Compound, System, Functional, Remark, Result
a-In-Ga-O (cation ratio In:Ga = 1:2), "O atom (bonded to 3 Ga; 3.91 Å from the defect) at interstitial H (charge -1; as a hydroxyl; nearest metals Ga at 2.4 Å, In at 2.7 Å, Ga at 2.8 Å, Ga at 3.1 Å and Ga at 3.2 Å)", LAK on r²SCAN geometries, "such values missed their lab check; a learned potential made the glass; metals trap two of the electrons, and in HSE06 such forms are almost never as stable as charge +1; includes a lasting rearrangement of the glass", oxygen-17 quadrupolar coupling C_Q 6.28 MHz
a-In-Ga-O (cation ratio In:Ga = 2:1), "O atom (bonded to 3 In and 1 Ga; 2.74 Å from the defect) at an O vacancy (charge 0; the missing O was bonded to 3 In and 1 Ga; nearest metals In at 2.0 Å, In at 2.1 Å, In at 2.1 Å, Ga at 2.3 Å and Ga at 4.0 Å)", DFT (r2SCAN), such values missed their lab check; a learned potential made the glass; it may ionize in a larger cell, oxygen-17 quadrupolar coupling C_Q 2.74 MHz; quadrupolar asymmetry parameter η_Q 0.81
a-In-Zn-O (cation ratio In:Zn = 5:1), "O atom (bonded to 4 In; 3.48 Å from the defect) at interstitial H (charge +1; as a hydroxyl; nearest metals In at 2.6 Å, In at 2.7 Å, In at 2.8 Å, In at 2.9 Å and In at 3.0 Å)", LAK on r²SCAN geometries, "such values missed their lab check; a learned potential made the glass; the sign means little, as η is near 1", oxygen-17 quadrupolar coupling C_Q -1.90 MHz
a-Ga-Zn-O (cation ratio Ga:Zn = 5:1), "O atom (bonded to 3 Ga; 2.66 Å from the defect) at an O vacancy with one H 2.4 Å away (charge -1; as H on metal; the missing O was bonded to 3 Ga; the metals nearest to the vacant site are Ga at 1.5 Å, Ga at 1.7 Å, Ga at 2.1 Å, Ga at 3.1 Å and Zn at 3.4 Å)", DFT (r2SCAN), such values missed their lab check; a learned potential made the glass; metals trap two of the electrons, oxygen-17 quadrupolar coupling C_Q 5.58 MHz; quadrupolar asymmetry parameter η_Q 0.56
a-In-Zn-O (cation ratio In:Zn = 1:2), "O atom (bonded to 1 In and 3 Zn; 2.91 Å from the defect) at interstitial H (charge -1; as H on metal; nearest metals Zn at 1.8 Å, In at 1.9 Å, In at 2.3 Å, Zn at 2.8 Å and Zn at 3.2 Å)", HSE06 on r²SCAN geometries, such values missed their lab check; a learned potential made the glass; usually not the lowest form at this charge; includes a lasting rearrangement of the glass, oxygen-17 quadrupolar coupling C_Q -1.46 MHz
glassy Ga2O3, "O atom (bonded to 3 Ga at 1.87 to 2.02 Å), defect-free, quenched sample 5", DFT (r2SCAN), "such values missed their lab check; a learned potential made the glass; the sign means little, as η is near 1", oxygen-17 quadrupolar coupling C_Q -3.01 MHz; quadrupolar asymmetry parameter η_Q 0.95
a-In-Ga-O (cation ratio In:Ga = 1:1), "O atom (bonded to 1 In and 2 Ga; 2.96 Å from the defect) at an O vacancy with one H 2.5 Å away (charge -1; as H on metal; the missing O was bonded to 3 In; the metals nearest to the vacant site are In at 1.6 Å, In at 1.9 Å, In at 2.2 Å, Ga at 3.2 Å and In at 3.5 Å)", DFT (r2SCAN), "such values missed their lab check; a learned potential made the glass; metals trap two of the electrons, and in HSE06 such forms are almost never as stable as charge +1", oxygen-17 quadrupolar coupling C_Q 4.95 MHz; quadrupolar asymmetry parameter η_Q 0.24
a-Ga-Zn-O (cation ratio Ga:Zn = 1:1), "O atom (bonded to 2 Ga and 1 Zn; 2.71 Å from the defect) at an O vacancy holding one H (charge -1; as H on metal; the missing O was bonded to 1 Ga and 3 Zn; nearest metals Zn at 1.7 Å, Zn at 1.9 Å, Ga at 2.2 Å, Zn at 2.6 Å and Ga at 3.2 Å)", HSE06 on r²SCAN geometries, such values missed their lab check; a learned potential made the glass; metals trap two of the electrons, oxygen-17 quadrupolar coupling C_Q 5.51 MHz